Simulation summary

a bilayer of boron phosphide on WSSe (Se-W-S from the bottom) in AbA Bc stacking, sites lettered from the bottom, anions in capitals, strained to a common lattice; optB86b-vdW (remark: not checked against measurements); vacuum-aligned VBM (upper-side vacuum) -5.331 eV; vacuum-aligned CBM (top-side vacuum reference) -4.456 eV
monolayer ZrS2 on a polar monolayer of CuInP2Se6, √3×√3 on 1×1 cells, rotated by 30°, the polar layer strained to fit, the polar layer's dipole towards ZrS2, which lies on its side with the Cu; r²SCAN+rVV10 (remark: not checked against measurements); valence band maximum relative to the vacuum above, at Γ in the supercell's folded zone -5.695 eV; wavefunction weight on layer 1 from the bottom at the valence band edge E$_v$ 100 %; wavefunction weight on layer 2 from the bottom at the valence band edge E$_v$ 0.00 %; conduction band minimum relative to the vacuum above, at M in the supercell's folded zone -5.290 eV; layer 1 character of the conduction-band minimum (bottom layer = 1) 2 %; layer 2 character of the conduction-band minimum (bottom layer = 1) 98 %
AbbA–BccB–CbbC–BaaB-stacked 4L GaS, stacking sequence read from the bottom up, capital letters denote anions; LDA (remark: not checked against measurements); vacuum-aligned VBM (upper-side vacuum) -5.839 eV; vacuum-aligned CBM (top-side vacuum reference) -4.232 eV
single quintuple layer of Al$_2$SSe$_2$ in the α-In$_2$Se$_3$ type with S-Al-Se-Al-Se atomic sheets from the bottom, polar form = fourfold metal below, reversed form = fourfold metal above, evaluated at the polar form's lattice; r²SCAN (remark: not checked against measurements); vacuum-aligned VBM (upper-side vacuum) -5.016 eV; vacuum-aligned CBM (top-side vacuum reference) -2.786 eV